First-principles data

compound & system & theory & remark & result \\
\hline
P42/nmc-phase ZrO₂ whose cation sites are 18.8% Bi and whose O sites are 4.69% vacant, the vacancies compensating the dopant & cell and ions relaxed to zero stress, single Zr₂₆Bi₆O₆₁ SQS cell & LDA & not checked against measurements & shortest edge length of the pseudo-cubic unit cell 5.107 Å; intermediate edge length of the pseudocubic cell 5.133 Å; longest pseudocubic lattice constant 5.144 Å \\
pristine bixbyite In₂O₃(111) surface & reaction In(SCH3)2* + CH3SH(g) → In(SCH3)3* + H* (on O) at a top In atom (originally bonded to 5 O), periodic surface cell, 1.78 nm² in area & rev-vdW-DF2//r2SCAN+rVV10 & not checked against measurements; a state may be metastable & energy of reaction for ligand uptake -1.26 eV \\